DFT results

isolated slab with 6 metal-atom layers built from bulk ferroelectric Pca21 Hf0.5Zr0.5O2 in the (001) orientation, c-axis polar, Hf and Zr planes alternating, (1×2) cell, 2 OH⁻ adsorbed at the positive polar face and 2 H⁺ at the negative polar face, 2 In substituted for Hf and 1 O vacancy in each 53 Å² cell, dopants in the first cation layer of the positive polar face by LDA on r2SCAN+rVV10 geometries (remark: the same calculation in r2SCAN+rVV10 missed its lab check; includes a lasting rearrangement of the host; includes a rearrangement of a face with the dopants in the middle) => In dopant segregation energy referenced to the mid-film position, negative for favorable segregation -0.265 eV per In